Simulation summary

Br₆Tl₂Zr, film with its surfaces parallel to the (001) planes, thickness ≈ 12 Å, indices referred to the ordered cell
functional: GW (G0W0 from PBE)
calculated band gap E_g: 4.6 eV

AlGaTi₁₂Zn₂ (space group #202)
functional: DFT-PBEsol
calculated band gap E_g: 0.0 eV

Fe2P-type GePt₂ (space group #189)
functional: DFT-PBEsol
calculated band gap E_g: 0.0 eV

Sc6Rh5Ge (space group Immm), (001) surface, 6.8 Å film
functional: DFT (LDA)
calculated band gap E_g: 0.0 eV

Hf2ZrN2 (space group R3m), (11-20) surface, 9.6 Å film
functional: DFT-PBEsol
calculated band gap E_g: 0.0 eV

Mg₂O₃Zn (space group #36), (100) facet, 14.7 Å thick layer
functional: DFT-r2SCAN
calculated band gap E_g: 3.1 eV

O₄RuTi (space group #14), (001) facet, 4.9 Å thick layer
functional: DFT (LDA)
calculated band gap E_g: 0.0 eV

I₄Ra (space group #2)
functional: r2SCANh
calculated band gap E_g: 2.4 eV